Calculated properties

| Compound | Space group | System | Theory | Remark | Result |
|---|---|---|---|---|---|
| beta-silicon nitride | No. 176 | Sb replacing N (Sb(N)), charge +1, spin 1/2, on the N site with 3 Si at a mean 1.74 Å, about Cs symmetry, nucleus: N with 3 Si at 1.72 to 1.76 Å, 2.87 Å from the atom with the most spin, mean of 2 alike | r2SCAN on HSE06 geometries | this charge is never the stable one | C_Q(¹⁴N) -2.42 MHz; net spin within the atom's Voronoi cell 0.055 electrons |
| α-gallium nitride | - | complex formed by a missing N atom and a missing Ga atom (v(N)–v(Ga)), charge -1, spin 1/2, about C1 symmetry, nucleus: N with 4 Ga at 1.95 to 1.96 Å, 2.98 Å from the atom with the most spin | r2SCAN on HSE06 geometries | - | C_Q(¹⁴N) -0.09 MHz; net spin within the atom's Voronoi cell 0.039 electrons |
| wurtzite AlN | P63mc | C on N's site, charge +2, spin 1/2, about Cs symmetry, nucleus: N with 4 Al at 1.84 to 1.91 Å, 3.16 Å from the atom with the most spin, mean of 2 alike | DD-PBE0 on HSE06 geometries | this charge is never the stable one; the ground state is unsure; the sign means little, as η is near 1 | C_Q(¹⁴N) -0.37 MHz |
| bixbyite In2O3 | Ia-3 | F on O's site next to N on O's site, charge +1, spin 1/2, about C1 symmetry, nucleus: N with 4 In at 2.11 to 2.54 Å, part of the defect and with the most spin | r2SCAN on HSE06 geometries | - | C_Q(¹⁴N) 5.13 MHz; net spin within the atom's Voronoi cell 0.837 electrons |
| sinoite (disilicon dinitride oxide) | - | missing Si atom (v(Si)), charge -3, spin 1/2, about C1 symmetry, nucleus: N with 3 Si at 1.69 to 1.75 Å, 2.79 Å from the atom with the most spin | r2SCAN on HSE06 geometries | - | C_Q(¹⁴N) -2.05 MHz; net spin within the atom's Voronoi cell 0.027 electrons |
| hexagonal boron nitride | - | missing N atom (v(N)), at the measured lattice, charge 0, spin 1/2, about Cs symmetry, nucleus: N with 3 B at 1.44 to 1.46 Å, 1.44 Å from the atom with the most spin, mean of 2 alike | r2SCAN on HSE06 geometries | - | C_Q(¹⁴N) 0.57 MHz; net spin within the atom's Voronoi cell 0.008 electrons |